Simulation summary

* the reaction cyclo[CH(SiH)CHCHCHCH]* → (Cp)* + SiH* on Si/Ti-terminated C54-TiSi2(131) (axes a < b < c): rev-vdW-DF2 (remark: this method missed its lab check) forward activation barrier from the adsorbed reactant 0.10 eV
* sp²-bonded a-BN, reaction B-N + H2S → B-SH + H-N of one molecule with one B-N bond, bond selected as typical, B–N distance 1.42 Å, first shell of 3 N for the attacked B and 3 B for the leaving N, B–N–B angles involving the bond 102°, 115°: transition-state theory on r2SCAN+rVV10 (remark: not checked against measurements; the glass is a bond-switching model; the attacked bond doesn't fully break; no tunnelling or back reaction) lg A at 900 °C (prefactor A in s⁻¹, incl. ZPVE contribution) 12.8
* Ga,F-codoped polar orthorhombic Hf0.5Zr0.5O2 (Pca2₁) with Ga on 3.12% of cation sites and F on 1.56% of anion sites, fully relaxed, single Zr16Hf15GaO63F SQS: r2SCAN+rVV10 tr(ε^S)/3 (static, relative) 22.9, low-frequency dielectric constant along [100], the long axis, at constant strain 20.2, static dielectric constant along b at fixed strain 24.4, polar-axis (c) static dielectric constant, strain-clamped 24.1
* reaction Rh(Me-amd)(CO)2* → Rh(CO)2* + Me-amd* on Rh(111) precovered with 10.2 O per nm², 1.57 nm² cell, Me-amd: N,N'-dimethylacetamidinate: harmonic transition-state theory on optB88-vdW//rev-vdW-DF2 (remark: the same calculation in rev-vdW-DF2 missed its lab check on clean surfaces' barriers; DFT didn't follow the whole path; may be too fast, as any rise to the separated fragments isn't counted) base-10 logarithm of the forward reaction rate constant in s⁻¹ at 200 °C 1.8, base-10 logarithm of the forward reaction rate constant in s⁻¹ at 300 °C 3.7, base-10 logarithm of the forward reaction rate constant in s⁻¹ at 400 °C 5.1, log10 of the reactive sticking coefficient at 300 °C, neglecting site blocking by the layer -0.7
* the gas-phase ligand exchange Ti(C2H5)Cl3 + Zn(C2H5)2 → Ti(C2H5)2Cl2 + Zn(C2H5)Cl: ωB97X-D3(BJ) length of the reacting Ti–Cl bond in the first reactant 2.18 angstrom, Mayer bond order in reactant 1 of the Ti–Cl bond involved in the reaction 1.15, Hirshfeld partial charge on the Ti atom of the first reactant 0.44 e, separation between the Zn and C atoms of the second reactant's reacting bond 1.96 angstrom, MBO(Zn–C) for the reacting bond in the second reactant 0.97, q_Hirshfeld(Zn) in reactant 2 0.48 e
* amorphous ZnSnO3, reaction Sn-O + HF → Sn-F + H-O of one molecule with one Sn-O bond, at one 2.05 Å bond picked for a low transition state, with the attacked Sn bonded to 6 O, and the leaving O to 3 Sn at angles of 109° and 144° to the bond: PBE0-D3(BJ) on r2SCAN+rVV10 geometries (remark: not checked against measurements; a learned potential made the glass; the search is unsure in glasses with a metal; the energy may include a settling of the glass) energy of the unreacted molecule adjacent to the bond vs. the isolated molecule and guest-free glass -0.13 eV
* wurtzite AlN (P63mc), Mg on Al's site next to interstitial H, charge 0, Cs symmetry, local vibrational mode: the highest of 3, mainly a stretch of N-H: PBEsol at r2SCAN's lattice vibrational frequency in the harmonic approximation 3064 cm⁻¹
* m-WO3(001)-supported Ru_3 cluster (bare support), non-reacted adsorption configuration: rev-vdW-DF2 (remark: the same calculation in r2SCAN+rVV10 missed its lab check; an atom lies within the surface) energy difference between heaped or upright and flat-lying structures (former minus latter) 0.63 eV
* oxygen vacancy near the interface between amorphous Al2O3 and ZnO(11-20), in the ZnO, 0.6 Å away from interface 2, site bonded to 1 aluminum and 3 zinc atoms: HSE06 hybrid DFT (remark: one site in one model; this method missed its lab check) effective correlation energy U_eff at charge state +1 -0.44 eV
* bare Al(111), band of the rock of CH3 bonded to Si (the higher in wavenumber of 2 such; one mode per cell) at the reacting site after the step SiMe3* → SiMe2* + Me* (earlier: SiMe3(NMe2) dissociates at its bond to NMe2), 1.1 nm² cell: DFT (PBEsol) (remark: not checked against measurements; the product may have lower forms) surface-normal component of the infrared intensity per cell 12 km/mol
* amorphous oxide with a metal composition of In:Ga:Zn = 4:1:1, In atom (bonded to 5 O; 3.93 Å from the defect) at an O vacancy with one H 4.0 Å away (charge -1; as H on metal; the missing O was bonded to 4 In; the metals nearest to the vacant site are In at 1.7 Å, In at 1.9 Å, In at 2.0 Å, Zn at 3.7 Å and Ga at 3.8 Å): LAK on r2SCAN geometries (remark: such values missed their lab check, which had only other elements; a learned potential made the glass; metals trap two of the electrons, and in HSE06 such forms are almost never as stable as charge +1) ¹¹⁵In NQCC (C_Q) 252 MHz
* amorphous Ga-Zn mixed oxide with a molar Ga-to-Zn ratio of 1:5, Zn atom (neighbours O at 1.92, 1.92 and 1.94 Å; H at 1.80 Å; nearest metal Ga at 2.80 Å; 1.8 Å from the defect) at an O vacancy holding one H (charge 0; as H on metal; the missing O was bonded to 1 Ga and 2 Zn; nearest metals Ga at 1.6 Å, Zn at 1.9 Å, Zn at 1.9 Å, Zn at 2.9 Å and Ga at 3.2 Å): r2SCAN meta-GGA (remark: not checked against measurements; a learned potential made the glass; it may ionize in a larger cell; the isotropic part lacks core polarization; this form is never the stable one in HSE06) isotropic value of the ⁶⁷Zn hyperfine A tensor 46.4 MHz, ⁶⁷Zn hyperfine principal value (smallest in magnitude) 41.3 MHz, intermediate-magnitude principal value of the ⁶⁷Zn hyperfine tensor 42.0 MHz, largest-magnitude principal component of the zinc-67 hyperfine interaction 55.9 MHz
* V_O–N complex near the a-Al2O3/bixbyite In2O3(001) interface, z = 1.2 Å into amorphous Al2O3, with z = 0 at interface 1: HSE06 hybrid DFT (remark: one site in one model; a metastable level; includes a wider rearrangement of the stack; this method missed its lab check) ε(+4/+3) − E_VBM of bixbyite In2O3 2.32 eV, ε(+3/+2) − E_VBM of bixbyite In2O3 1.39 eV
* NbSi2 (No. 180), Be_Si center: optB86b-vdW on r2SCAN geometries (remark: not checked against measurements) solution energy of Be relative to bulk Be and bulk Si 0.77 eV
* amorphous HfO2 on an amorphous In3GaZn2O8 substrate, O atom (bonded to 2 Hf at 1.94 to 1.97 Å with an angle of 118°; 2.9 Å from the defect's centre; 6.2 Å into the amorphous HfO2 from the interface) at an O vacancy (charge 0; 5.5 Å into the amorphous HfO2 from the interface) in a stack: HSE06 hybrid DFT (remark: one small model of the interface) ground-state O partial charge from intrinsic atomic orbitals -0.71 e
* one B atom on free-standing monolayer h-BN with a four-atom hole (one B and its three neighbours), transition-state structure for through-plane transport: r2SCAN+rVV10 (remark: bonds of the sheet break open; changing places with one of the sheet's atoms may be far easier) net spin moment 1 μ_B
* rhombohedral TiBaO3 (No. 160), N_O center: r2SCAN meta-GGA (remark: the spin is unsure) N_unpaired (q = +5) 0.0, N_unpaired (q = +4) 1, N_unpaired (q = +3) 0.0, N_unpaired (q = +1) 2, N_unpaired (q = 0) 1, N_unpaired (q = -1) 0.0
* InGaZnO4 (P2/m), W on In's site next to a vacancy of Zn, with its cations ordered, on the In site with 6 O neighbours at a mean 2.19 Å, net spin 0 μB at charge +1 and 1 μB at charge 0: DD-r2SCAN + one-dimensional multiphonon theory with HSE06 coupling (remark: other routes probably dominate; such values missed their lab check badly, and real capture can be far faster) σ_n (direct multiphonon, 300 K, q = +1) 1.3e-14 cm²
* sapphire (Al2O3), Ge_Al center, total magnetization (μB): 1 for q = -2, 0 for q = -3: HISS (remark: one charge is never the lowest (negative U); one vibration describes it poorly; such barriers missed their lab check, and real ones can be far lower) E_b,n (classical, CC diagram, q = -2 before capture) 0.14 eV, nonradiative electron capture barrier in the Marcus approximation, charge state -2 before capture 0.09 eV
* insertion SiH2I2(g) + SiF2(g) → SiH2ISiF2I(g): ωB97X-D3(BJ) length of the reacting Si–I bond in the first reactant 2.41 angstrom, Mayer bond order in reactant 1 of the Si–I bond involved in the reaction 1.18, Hirshfeld partial charge on the Si atom of the first reactant 0.24 e
* first-formed intermediate in the aqueous reaction of HF2⁻ with the ZrO2 model cluster Zr(OH)3-OZr(OH)3 that breaks the zirconium–oxygen bond, 3 further explicit waters, etchant at 1 mol/L, a path on which the metal first binds the new group; at this point: with the bond whole and a new group other than water on the metal: B3LYP-D4/C-PCM angle θ between the newly formed bond and the bond to the leaving group (LG) 84 degrees
* amorphous oxide with a metal composition of In:Ga:Zn = 3:1:1, O atom (bonded to 2 In and 1 Ga at 1.96 to 2.07 Å), undefected host, quenched structure no. 5: LAK on r2SCAN geometries (remark: such values missed their lab check; a learned potential made the glass) ¹⁷O quadrupole coupling C_Q (eQV_zz/h) 4.59 MHz
* bare TiN(100), O atom (bonded to Mo, and to Ti of the surface) of intact adsorbed MoOCl4, coverage 0.86 per nm²: r2SCAN ΔSCF on r2SCAN+rVV10 geometries (remark: not checked against measurements; partly dissociated, with a bond stretched by over 18%; may be in another magnetic state; may include a change of magnetic state) ΔBE(O 1s) vs. O bonded to Mo in MoOCl4(g) (adsorbate-free surface work function Φ added) -7.41 eV, O 1s BE shift due to final-state effects, referenced to O bound to Mo in MoOCl4 vapor (WF of the adsorbate-free surface added to the BE) -2.98 eV
* quartz (SiO2) (No. 154), K_i–Ga_Si, lowest-energy structure taken separately for each charge: r2SCAN meta-GGA (remark: the supercell may bias an open shell's anisotropy; depends on the cell's size; not checked against measurements) slope of defect formation energy vs. (001) biaxial tensile strain, charge state +1, Fermi level at VBM -208 meV/%, dE_f/dε for uniaxial stress ∥ [100] (ε > 0 in tension, q = +1, E_F = E_VBM, min. over orientations) -125 meV/%, maximum strain derivative of the defect formation energy over orientations, uniaxial tension along [100], charge state +1, Fermi level at the VBM -22 meV/%